{"formula": "(2×1)-reconstructed Si(100) carrying one H on every dimer atom", "case": "etch step F2(g) → F (on a further Si and a further Si) + F (on the site's own Si), with the surface's Si-Si and Si-Si parted (the first reaction of F2 near the Si-Si dimer bond of (*O)(*Si)(*SiH)SiH; O inserted in one of its back bonds), 1.18 nm² surface cell", "xc": "r2SCAN+rVV10", "zero-point correction to the reaction energy (from the separated reactants to the product) [eV]": 0.06}